First-principles data

Within r²SCAN+rVV10, K6SI2Cl2 (C2/m) is found to have a hull distance of 59 meV per atom, an E<sub>coh</sub> of 3.02 eV atom⁻¹, a ρ<sub>calc</sub> of 2.24 g/cm3 and an energy of formation including the spin-orbit interaction of -1.729 eV atom⁻¹.